Simulation summary

formula & space group & system & method & remark & result \\
\hline
aluminum nitride & - & Sc_Al-C_N pair, charge 0, spin 1/2, about C3v symmetry, nucleus: N with 4 Al at 1.90 to 1.93 Å, 5.13 Å from the atom with the most spin & HSE06 & - & smallest-magnitude principal value of the ¹⁴N hyperfine tensor 0.14 MHz; ¹⁴N A-tensor eigenvalue of intermediate magnitude 0.14 MHz; ¹⁴N HFC tensor principal value of greatest magnitude 0.79 MHz; core spin-polarisation contribution to the ¹⁴N Fermi contact term -0.17 MHz \\
the aqueous cleavage of the Si-Br bond of Si(SiH3)3-Br (a cluster model of silicon after a halogen's etch) by OH⁻ & - & 2 further explicit waters, etchant at 1 mol/L, direct path with no adduct & r2SCAN-D4/SMD//B3LYP-D4 & this method missed its lab check; rough, as its top isn't a saddle & Gibbs energy of activation at 25 °C taken as the largest increase from the reactants or any preceding minimum 33.7 kJ mol⁻¹; log10 of the reaction rate per bond in 1/s from the Eyring equation at 25 °C with 1 M etchant 6.9 \\
H3PO4-mediated Si–O bond hydrolysis in SiF3–OSiF3 (SiO2 cluster model) in water & - & microsolvated by 3 extra waters, 1 mol/L etchant, associative route, not the most favorable path found & r2SCAN-D4/SMD//B3LYP-D4 & this method missed its lab check; rough, as a constrained structure stands in for a saddle; the vibrations don't confirm a saddle & Gibbs energy of activation at 25 °C taken as the largest increase from the reactants or any preceding minimum 29.7 kJ mol⁻¹ \\
alpha-Al2O3 & R-3c & Nb on Al's site, charge +1, spin 1/2, about C1 symmetry, nucleus: O with 3 Al at 1.86 to 1.99 Å and 1 Nb at 2.01 Å, 2.01 Å from the atom with the most spin & PBEsol on HSE06 geometries & - & ¹⁷O isotropic hyperfine coupling constant 1.27 MHz; electron–nuclear dipolar coupling constant T for ¹⁷O (A∥ = A_iso + 2T) -7.55 MHz; ∫(ρ↑ − ρ↓) dV over the atom's Voronoi cell 0.066 electrons \\
individual manganese atom adsorbed on the (111) surface of aluminum under an equibiaxial compressive strain of 3% & - & - & RPBE & not checked against measurements & ΔE_hop, easy direction 0.023 eV \\
TiAlN2 & I41/amd & one B atom captured by the Ti monovacancy & r2SCAN & not checked against measurements; the lone vacancy reconstructs, with one Al atom moved from its own site to a site of Ti & log10 of the vacancy-to-host-atom ratio at which half of the boron is trapped at 100 °C -54.4; log10 of the vacancy-to-host-atom ratio at which half of the boron is trapped at 400 °C -30.2; log10 of the vacancy-to-host-atom ratio at which half of the boron is trapped at 800 °C -19.0 \\
bixbyite indium oxide & - & Zn_In-Ge_In pair, S = 1/2 center of charge +1 and roughly C1 symmetry, on one In site coordinated by 6 O at 2.18 Å on average and another by 6 O at 2.19 Å on average & DD-PBE0 on HSE06 geometries & a lower, rearranged state exists & total spin population on the Ge atoms 0.00 electrons; total spin population on the In atoms -0.02 electrons; total spin population on the O atoms 1.02 electrons; total spin population on the Zn atoms 0.01 electrons \\
TiSi2 & Fddd & added Cl atom, having taken the site of one Si, which it pushed off, with a the shortest axis and c the longest & RPBE + defect scattering theory & not checked against measurements; less reliable, as a host atom has left its site & isotropic average of the dilute-limit defect resistivity per at.% 20.7 μΩ cm per at.% \\
non-crystalline Sc2Al & - & amorphized by a melt-quench cycle & PBEsol & a learned potential made the glass & shortest Al–Al nearest-neighbor distance 2.50 angstrom; shortest Al–Sc distance 2.66 angstrom; shortest Sc–Sc nearest-neighbor distance 2.70 angstrom \\
OH on Al/Ru-terminated RuAl(110) & - & - & optB88-vdW//rev-vdW-DF2 & the same calculation in rev-vdW-DF2 missed its lab check & formation energy w.r.t. H2O(g) + H2(g) -0.87 eV \\
indium zinc oxide (amorphous, 1 In per 2 Zn) & - & O atom (bonded to 1 In and 3 Zn; 3.47 Å from the defect) at an O vacancy (charge +2; the missing O was bonded to 1 In and 3 Zn; nearest metals Zn at 1.8 Å, In at 2.5 Å, Zn at 2.5 Å, Zn at 2.6 Å and In at 3.3 Å) & LAK on r2SCAN geometries & such values missed their lab check; a learned potential made the glass; includes a lasting rearrangement of the glass & nuclear quadrupole coupling constant C_Q of ¹⁷O -0.86 MHz \\
amorphous In-Ga-Zn-O (In:Ga:Zn = 4:1:1) & - & O atom (bonded to 3 In; 3.23 Å from the defect) at an O vacancy (charge 0; the missing O was bonded to 4 In; nearest metals In at 1.8 Å, In at 2.0 Å, In at 2.4 Å, In at 2.7 Å and In at 3.6 Å) & LAK on r2SCAN geometries & such values missed their lab check; a learned potential made the glass; it may ionize in a larger cell & nuclear quadrupole coupling constant C_Q of ¹⁷O 4.04 MHz \\
Ru(0001), with a quarter layer of O in hcp hollows (2×2) & - & recoil ejection of Ru from the surface, θ = 0° kick along the outward normal to Ru, 8.108 eV, anchored by 9 Ru-Ru bonds, 1.23 Å below the highest atom, 1.01 nm² cell, 0 K, single trajectory & r2SCAN molecular dynamics & - & rise in potential energy 142.87 fs into the simulation 6.96 eV; rise in potential energy 181.87 fs into the simulation 7.17 eV \\
short-circuited TiN(111)/Pca2_1-Hf0.5Zr0.5O2(001)/TiN(111) heterostructure with each electrode terminated by its Ti plane & - & 8 cation planes thick, ordered alloy, rock-salt TiN strained to fit the film, abrupt single-domain model, polarization counted from cubic fluorite, with V in place of all the outermost cations and 1/2 O added for each outermost cation at its top interface, polarized toward the top interface & RPBE on r2SCAN+rVV10 geometries & not checked against measurements; sensitive to spin & electric field across the film thickness (negative when opposing the polarisation) 4.7 MV/cm \\
RhAl & Pm-3m & Co on Rh's site at the antiphase boundary on (110), with a shift of 1/2[1-11], after sliding sideways from the ideal structure & r2SCAN & - & magnetic moment of the cobalt atom on the lattice site closest to the fault 1.08 Bohr magnetons; magnetic moment of Co far from the fault 1.12 Bohr magnetons \\
4H-SiC & P63mc & Be on Si's site next to Cl on C's site, 4H polytype, charge +1, on the C site with 4 Si at 1.89 Å and the Si site with 4 C at 1.89 to 1.90 Å, atom: Cl with 1 Be at 2.25 Å and 3 Si at 2.25 to 2.30 Å, part of the defect & r2SCAN ΔSCF & such values missed their lab check, which had only other elements & Cl 2p XPS chemical shift vs. Cl on the C site (q = +3) -1.04 eV; initial-state component of the Cl 2p XPS chemical shift, referenced to chlorine substituting for carbon in the +3 charge state -1.11 eV; core-hole screening contribution to the Cl 2p binding-energy shift with respect to substitutional Cl_C with charge +3 0.07 eV \\